Formula, Functional, Remark, Result
the reaction TiBr4* + SiI3* → TiBr3* + SiBrI3* on Si-terminated C54-TiSi2(111), rev-vdW-DF2, further bonds break past the saddle, "Ti-Br bond length in the transition state (breaking bond) 2.85 angstrom; Br–Si distance in the transition state, forming bond 2.58 angstrom; transition-state imaginary-mode wavenumber with immobile slab atoms, sign dropped 17 1/cm; transition-state net Bader charge of the adsorbate -0.82 e; ZPE correction to the forward barrier -0.01 eV"
the reaction TiBr* → Ti* + Br* on Al-terminated γ-TiAl(110), rev-vdW-DF2, -, "Ti-Br bond length in the transition state (breaking bond) 4.16 angstrom; transition-state imaginary-mode wavenumber with immobile slab atoms, sign dropped 19 1/cm; transition-state net Bader charge of the adsorbate -0.25 e; ZPE correction to the forward barrier -0.01 eV"